Computed values

According to r2SCAN, Ti₅NbC₃ (102̄) [C2/m] has a work function φ of 3.89 eV.

At the r2SCAN level, La₂MnSb₄ [P4̄m2] shows a B0 of 57 GPa.

At the r2SCAN+rVV10 level, Ag₈Cd₄Si₄Te₇Se₈S [P1] shows a shear modulus G of 14 GPa and a Young's modulus (Y) of 37 GPa.

According to r2SCAN, hexagonal close-packed Tm (non-spin-polarized) has a ρ of 9.27 g cm⁻³ and an electronic DOS g(EF) of 1.624 per eV per atom. In experiments on Tm (hex, P63/mmc), the density is 9.31 g/cm³.